DFT results

formula; space group; case; functional; remark; result; measured
Co3RuTaTi; R3m, #160; -; r2SCAN meta-GGA; -; density of states within about 0.2 eV of the Fermi level 1.316 states/eV per atom; -
O8Ta3W; I4/mmm, #139; -; DFT (PBEsol); -; volume 10.0 Å³/atom; -
ThCr2Si2-type Co2NpSi2; -; -; r2SCAN meta-GGA; not the ground state; formation energy -0.60 eV/atom; -
Nb2ReSe4Te2; P3m1, #156; -; TM; doubtful: it includes the strain energy of another functional's geometry; formation energy -0.57 eV/atom; -
PtS6Sn2; C2/m, #12; -1.5% (001) biaxial strain; rev-vdW-DF2; -; "energy relative to the unstrained cell 2.925 meV/atom; mean in-plane stress, positive in tension -1.352 GPa"; -
Ru3Sn4; R-3m, #166; -; r2SCAN meta-GGA; without LO-TO splitting; highest zone-center phonon frequency 192 cm-1; -
NaAu3ZrSe2S2; Cmm2; -; DFT-LDA; -; volume 23.7 Å³/atom; -
MnNi2Ga; P4/mmm; -; HSE06 hybrid DFT; -; calculated band gap 0.00 eV; MnNi2Ga (phase not stated): band gap = 0 eV (metallic, no gap)
GaAsO3; R3m; -; DFT (PBEsol); -; mean electron effective mass 0.36 m_e; -
Al4CoRh2; P4/mmm, #123; -; DFT (PBEsol); -; formation energy -0.76 eV/atom; -
BaLaP2O8; P-3m1; -; MACE-MPA-0 (machine-learned potential); -; formation energy -2.85 eV/atom; -
GaMgNi2; Fm-3m, #225; -; DFT-LDA; -; volume 12.0 Å³/atom; -
FeCo4Pt; P6/mmm; -; r2SCAN meta-GGA; -; "spin polarisation near the Fermi level -64.15 %; largest spin moment on one atom 3.063 μB"; -
BeMg2S2Te; Cmc21, #36; -; PET-OMat-S (machine-learned potential); -; "shear modulus (Hill average) 25.28 GPa; Young's modulus (Hill average) 65.75 GPa; Poisson's ratio (Hill average) 0.300; longitudinal speed of sound in a polycrystal 5.424 km/s; transverse speed of sound in a polycrystal 2.897 km/s; elastic Debye temperature 339.2 K"; -
IrPt2Ge4; C2/m; -; DFT (PBEsol); -; density of states within about 0.2 eV of the Fermi level 0.257 states/eV per atom; -
Ag14CoRh; Cmmm, #65; -; HSE06 hybrid DFT; -; "density of states within about 0.4 eV of the Fermi level 0.274 states/eV per atom; spin polarisation near the Fermi level -1.50 %; largest spin moment on one atom 2.043 μB"; -